trigonal AsAu₂Mg₂Sb [#156] by HSE06 => average DOS within approximately ±0.2 eV of the Fermi level 0.151 states/eV per atom
cubic Ag₃Pt [#221], +3.6% shear deformation between [001] and [110] by AM05 => average DOS within approximately ±0.2 eV of the Fermi level 0.275 states/eV per atom, mean Fermi velocity ⟨vF⟩ 8.794 10⁵ m/s, strain energy per atom 4.121 meV per atom, τ_shear 2.485 GPa
monoclinic ordered RbTe₀.₇₅Se₀.₂₅ [#6], -3% equibiaxial strain in (001) by r²SCAN => electron band mass 0.95 m_e
14H-silicon carbide by PBEsol+D3(BJ) (remark: doubtful: it includes the strain energy of another functional's geometry) => E_form -0.3 eV atom⁻¹ [experiment: SiC (3C, F-43m): formation enthalpy -62.7 kJ/mol, or -0.325 eV/atom (298 K)]
cubic BaSe₃W [#221] by r²SCAN => calculated band gap Eg 0.0 eV
orthorhombic HLa₂LiO₃ [#71], +3% shear deformation between [100] and [010] by r²SCAN => calculated direct band gap 3.140 eV
tetragonal In₅LaLi [#123] by r²SCAN => average DOS within approximately ±0.2 eV of the Fermi level 0.389 states/eV per atom, modulus of rigidity (Hill average) 26.62 GPa, E_Hill 66.99 GPa, second-order elastic constant C11 81.03 GPa, second-order elastic constant C12 17.51 GPa, second-order elastic constant C13 33.42 GPa
trigonal S₇Sn₅ [#164], -1.6% equibiaxial strain in (0001) by rev-vdW-DF2 => calculated band gap Eg 0.0 eV
cubic LuNaRhSb [#215] by r²SCAN => mean atomic volume 21 Å3/atom
Y3AsOS2 [C2/m] by MACE-MPA-0 (machine-learned potential) => bulk elastic modulus 66 GPa
trigonal As₂O₆Pb [#162], lattice parameters set to PbV₂O₆ values by rMS-RPBEl => electron band mass 0.36 m_e
cubic Fe₆PdPt [#225] by MACE-MPA-0 (machine-learned potential) => bulk elastic modulus 155 GPa